First-principles data

[PET-OMat-S (machine-learned potential)] Ta₄CoNi [F222]: energy relative to the Cmme order = -1.719 meV/atom